[r²SCAN ΔSCF on r²SCAN+rVV10 geometries] clean Mo(110), surface Mo atom (bonded to 10 Mo, and to 2 Cl of the adsorbate; 0.1 Å above the adsorbate-free surface's top heavy atom) beside reacted SiCl2 (split into Si (on Mo) and 2 × Cl (on Mo)), 0.89 nm⁻² coverage (remark: its lab check passed, but had no case like this; other products may be lower): BE(Mo 3d5/2) relative to the Fermi edge with single-line experimental calibration = 227.82 eV, XPS chemical shift of Mo 3d5/2 from the substrate component = -0.08 eV, Mo 3d5/2 core-level shift excluding final-state screening, relative to the same line of the substrate = 0.14 eV, ΔBE_final(Mo 3d5/2) vs. substrate peak = -0.22 eV